DFT results

Task: estimate the r2SCANh result for cubic Cs$_{2}$BiCu$_{3}$S$_{4}$ in P2$_{1}$3.
Answer: calculated E$_{g}$ (direct) 2.97 eV, mass density 4.29 g/cm^3 and energy relative to the most stable decomposition products 61 meV per atom

Task: estimate the HSE06+D3 result for monoclinic MoSbO$_{5}$ in Pc.
Answer: calculated E$_{g}$ (direct) 2.40 eV and mass density 5.68 g/cm^3

Task: estimate the HSE06 result for monoclinic Ba$_{4}$As$_{2}$Te in Cc.
Answer: calculated E$_{g}$ (direct) 1.76 eV

Q: What does HSE06 give for HgZnF4 in Cmc21?
A: The calculated E$_{g}$ (direct) is 3.75 eV and the calculated band gap including spin-orbit coupling is 3.55 eV.